Calculated properties

[PBE+D4] KTlCl2(10-10) [P-3m1], slab thickness = 7.5 Å: ionization energy = 6.08 eV
[r2SCAN meta-GGA] NaZnSb(100) [P4/nmm], slab thickness = 4.4 Å: ionization energy = 3.45 eV
[HSE06 hybrid DFT] ordered Sc0.5In0.5N(10-10) [R-3m], slab thickness = 3.8 Å: ionization energy = 4.82 eV
[PBE+D3(BJ)+SOC] Cd2AsI [P3m1], two-dimensional crystal, 3 layers thick (remark: doubtful): ionization energy = 3.94 eV
[rSCAN] ZrSn2S6, two-dimensional crystal: ionization energy = 7.04 eV
[HSE06@PBE] ZrMo2O8, Nb substituting for Mo in a sheet, 25% Nb (remark: doubtful): ionization energy = 9.65 eV
[DFT (PBE)] Mo3Te2Se4, two-dimensional crystal: ionization energy = 5.08 eV
[DFT (PBE)] Si2Ge2H, two-dimensional crystal, Cl-terminated in place of the outermost H: ionization energy = 5.59 eV
[PBE+D3(BJ)] InGa5Te5Se [Cm], sheet, 1 layer (remark: doubtful): ionization energy = 5.16 eV
[r2SCAN meta-GGA] GeSi3C3Sn [R3m], (11-20) surface, 6.7 Å film: ionization energy = 4.71 eV
[PBE+D3] RbTlO(100) [P4/nmm], slab thickness = 12.7 Å: ionization energy = 3.46 eV
[PBE0@PBE] HfZrO4 [Pmmn], (100) surface, 3.6 Å film: ionization energy = 7.65 eV